First-principles data

DFT-r2SCAN predicts that LaYNi4Sn2 in #187 has an imaginary part of the dielectric constant due to interband transitions at 0.5 eV of 44, an imaginary part of the dielectric constant due to interband transitions at 0.75 eV of 19, an imaginary part of the dielectric constant due to interband transitions at 1 eV of 14, an imaginary part of the dielectric constant due to interband transitions at 1.25 eV of 13, an imaginary part of the dielectric constant due to interband transitions at 1.5 eV of 14 and an imaginary part of the dielectric constant due to interband transitions at 2 eV of 13. DFT-r2SCAN predicts that Sr3Ca2Pt2 in #12 has an imaginary part of the dielectric constant due to interband transitions at 3 eV of 4.3 and an imaginary part of the dielectric constant due to interband transitions at 5 eV of 4.0. DFT-r2SCAN gives YIrAl in #57 an imaginary part of the dielectric constant due to interband transitions at 0.5 eV of 47, an imaginary part of the dielectric constant due to interband transitions at 0.75 eV of 26, an imaginary part of the dielectric constant due to interband transitions at 1 eV of 15, an imaginary part of the dielectric constant due to interband transitions at 1.25 eV of 16, an imaginary part of the dielectric constant due to interband transitions at 1.5 eV of 21 and an imaginary part of the dielectric constant due to interband transitions at 2 eV of 20. DFT-r2SCAN predicts that Sc5Ni4Zn in P4/mmm has an imaginary part of the dielectric constant due to interband transitions at 0.5 eV of 29, an imaginary part of the dielectric constant due to interband transitions at 0.75 eV of 22, an imaginary part of the dielectric constant due to interband transitions at 1 eV of 14, an imaginary part of the dielectric constant due to interband transitions at 1.25 eV of 9.1, an imaginary part of the dielectric constant due to interband transitions at 1.5 eV of 6.6 and an imaginary part of the dielectric constant due to interband transitions at 2 eV of 6.7. DFT-r2SCAN predicts that Hf2Si in #62 has an imaginary part of the dielectric constant due to interband transitions at 0.5 eV of 45, an imaginary part of the dielectric constant due to interband transitions at 0.75 eV of 37, an imaginary part of the dielectric constant due to interband transitions at 1 eV of 36, an imaginary part of the dielectric constant due to interband transitions at 1.25 eV of 31, an imaginary part of the dielectric constant due to interband transitions at 1.5 eV of 30 and an imaginary part of the dielectric constant due to interband transitions at 2 eV of 22. DFT-r2SCAN predicts that NbPtSi in #62 has an imaginary part of the dielectric constant due to interband transitions at 0.5 eV of 49, an imaginary part of the dielectric constant due to interband transitions at 0.75 eV of 26, an imaginary part of the dielectric constant due to interband transitions at 1 eV of 21, an imaginary part of the dielectric constant due to interband transitions at 1.25 eV of 23, an imaginary part of the dielectric constant due to interband transitions at 1.5 eV of 26 and an imaginary part of the dielectric constant due to interband transitions at 2 eV of 21. DFT-r2SCAN gives Sc2PtCuAl4 in #38 an imaginary part of the dielectric constant due to interband transitions at 3 eV of 13 and an imaginary part of the dielectric constant due to interband transitions at 5 eV of 12. DFT-r2SCAN predicts that Zr5MnRu4 in #123 has an imaginary part of the dielectric constant due to interband transitions at 3 eV of 18 and an imaginary part of the dielectric constant due to interband transitions at 5 eV of 13. DFT-r2SCAN predicts that Y6SiAs2Se3 in C2/m has an imaginary part of the dielectric constant due to interband transitions at 3 eV of 7.3 and an imaginary part of the dielectric constant due to interband transitions at 5 eV of 7.3. r²SCAN+rVV10 gives SnBi3 in Pmmn an imaginary part of the dielectric constant due to interband transitions at 0.5 eV of 82, an imaginary part of the dielectric constant due to interband transitions at 0.75 eV of 51, an imaginary part of the dielectric constant due to interband transitions at 1 eV of 30, an imaginary part of the dielectric constant due to interband transitions at 1.25 eV of 36, an imaginary part of the dielectric constant due to interband transitions at 1.5 eV of 54 and an imaginary part of the dielectric constant due to interband transitions at 2 eV of 31. DFT-r2SCAN gives Au3Sb2 in P-3m1 an imaginary part of the dielectric constant due to interband transitions at 3 eV of 9.2 and an imaginary part of the dielectric constant due to interband transitions at 5 eV of 4.1. DFT-r2SCAN gives SrMg3Sn2 in #12 an imaginary part of the dielectric constant due to interband transitions at 0.5 eV of 18, an imaginary part of the dielectric constant due to interband transitions at 0.75 eV of 18, an imaginary part of the dielectric constant due to interband transitions at 1 eV of 16, an imaginary part of the dielectric constant due to interband transitions at 1.25 eV of 18, an imaginary part of the dielectric constant due to interband transitions at 1.5 eV of 22 and an imaginary part of the dielectric constant due to interband transitions at 2 eV of 28.